Calculated properties

We ran RPBE//rev-vdW-DF2 on iPr-amd* + H2O* → HiPr-amd* + OH* on the Co(0001) surface (HiPr-amd: N,N'-diisopropylacetamidine, iPr-amd: N,N'-diisopropylacetamidinate) (remark: not checked against measurements) and found that its reaction energy at infinite separation of the adsorbed species is 0.16 eV.

When the reaction phenol → OPh* + H* (by O-H scission, opening one of the surface's Si-O bonds) on OH-terminated amorphous SiO2 (4.1 OH nm⁻²) (1.45 nm² cell) is calculated with ωB97M-V//r2SCAN+rVV10 (remark: not checked against measurements; one patch of a glass that a learned potential made; the slab has a lower form), the reaction energy with the products still adsorbed, referenced to the separated reactants is -0.91 eV.

When CH3CH2CH3(a) → CH3CH2CH2(a) + H(a) on the Mo(321) facet is calculated with r2SCAN+rVV10//rev-vdW-DF2 (remark: not checked against measurements), the reaction energy at infinite separation of the adsorbed species is -0.97 eV.

We ran rev-vdW-DF2 on the bimolecular surface reaction of AlH3Cl and WO2Cl adsorbates to WHO2Cl and AlH2Cl adsorbates on the (110) face of tungsten (remark: this method puts whole depositions too far uphill) and found that its reaction energy at infinite separation of the adsorbed species is 0.23 eV.

When BC* dissociation into B* and C* on Rh(111) is calculated with r2SCAN+rVV10//rev-vdW-DF2 (remark: not checked against measurements; the slab's lower magnetic state isn't used), the reaction energy at infinite separation of the adsorbed species is -0.42 eV.

When the dissociation step *Si(CH3)2 → *SiCH3 + *CH3 on the (111) facet of Ir is calculated with r2SCAN+rVV10//rev-vdW-DF2 (remark: not checked against measurements), the reaction energy at infinite separation of the adsorbed species is -0.49 eV.

When CH2NC* → CH2* + CN* on Si-terminated IrSi(011) (lattice parameters b < a < c) is calculated with optB88-vdW//rev-vdW-DF2 (remark: not checked against measurements), the reaction energy at infinite separation of the adsorbed species is 0.28 eV.

When the reaction SiH2I2* → SiHI2* + H* on Si-terminated C49-TiSi2(021) (axes a < c < b) is calculated with optB88-vdW//rev-vdW-DF2 (remark: not checked against measurements; the surface itself rearranges), the reaction energy at infinite separation of the adsorbed species is -1.08 eV.

When the etch step *Ru + *Br → RuBr(g) (the Ru is an adatom, and takes Br from the terrace) on Ru(0001) with 1.0 Br per nm² on its terrace (1.01 nm² cell) is calculated with rev-vdW-DF2//r2SCAN+rVV10 (remark: not checked against measurements), the energy change to the adsorbed product in its lowest-energy binding mode found is 0.21 eV.

We ran optB88-vdW//r2SCAN+rVV10 on the reaction Cl* + PH3 → PH2* + HCl on Si(100)-(2×1), with one Cl on each dimer atom (1.18 nm² cell) (remark: not checked against measurements) and found that its reaction energy including product desorption, relative to the separated reactants is 0.45 eV.

When H loss from SiHN(C(CH3)(NCH3))(CH3)* to give SiN(C(CH3)(NCH3))(CH3)* + H* on the Cu(111) facet is calculated with rev-vdW-DF2 (remark: not checked against measurements), the reaction energy at infinite separation of the adsorbed species is 0.01 eV.

We ran HSE06-D3(BJ)//r2SCAN+rVV10 on the reaction C2H7ClNSi* + H* → C2H8ClNSi at a full inhibitor layer of dichlorodimethylsilane (bound by SiMe2Cl2 + H* → SiC2H6Cl* + HCl; 2.6 per nm²) on amorphous Si3N4 with 4.3 NH2 and 4.3 NH per nm² (1.16 nm² cell) (remark: r2SCAN+rVV10 missed its lab check on layers' densities and losses; its edge-sharing tetrahedra may be unusually reactive; one patch of a glass that a learned potential made; the slab has a lower form) and found that its reaction energy with products at infinite separation is 3.70 eV.

We ran r2SCAN+rVV10//rev-vdW-DF2 on the reaction MoO2Cl2* → MoOCl2* + O* on Si-terminated Mo3Si(110) (remark: this method puts whole depositions too far uphill) and found that its reaction energy at infinite separation of the adsorbed species is 0.09 eV.

We ran r2SCAN+rVV10//rev-vdW-DF2 on the elementary step SiH3OC(CH3)(CHC(CH3)(O))* → acac* + SiH3* over the Co/Si-terminated CoSi(100) slab (acac: acetylacetonate) (remark: not checked against measurements; a lower, chelated state may have been missed; the slab's lower magnetic state isn't used) and found that its reaction energy at infinite separation of the adsorbed species is 0.07 eV.

When the elementary step CH3O* → CH3* + O* at the Al/Co-terminated (110) surface of CoAl is calculated with rev-vdW-DF2 (remark: not checked against measurements), the reaction energy at infinite separation of the adsorbed species is -0.64 eV.

When SiBr2Cl(ads) → SiBr2(ads) + Cl(ads) on Si-terminated tetragonal WSi2(112) is calculated with rev-vdW-DF2 (remark: not checked against measurements), the reaction energy at infinite separation of the adsorbed species is -0.45 eV.

When the reaction Co(CO)3* → Co(CO)2* + CO* on Si-terminated CoSi2(111) is calculated with r2SCAN+rVV10//rev-vdW-DF2 (remark: this method puts whole depositions too far uphill), the reaction energy at infinite separation of the adsorbed species is -1.40 eV.

We ran r2SCAN on r2SCAN+rVV10 geometries on the reaction Si-N + HBr → Si-Br + H-N of one molecule with one Si-N bond in SiN:H (amorphous, H content 20 at.%, model Si44N62H26) (at one 1.79 Å bond picked for a low transition state, with the attacked Si bonded to 1 H and 3 N, and the leaving N to 1 H and 2 Si at angles of 119° and 126° to the bond) (remark: the same calculation in r2SCAN+rVV10 missed its lab check on reaction energies; the glass is a bond-switching model; the molecule falls apart with no barrier; the attacked bond doesn't fully break; includes a lasting rearrangement of the glass) and found that its ΔrE relative to the infinitely separated molecule and glass, negative if exoergic is -0.37 eV.

We ran optB88-vdW//rev-vdW-DF2 on the reaction CH3CHCH2* → CH3CHCH* + H* on Mo/N-terminated β-Mo2N(001) (remark: not checked against measurements) and found that its reaction energy at infinite separation of the adsorbed species is -0.05 eV.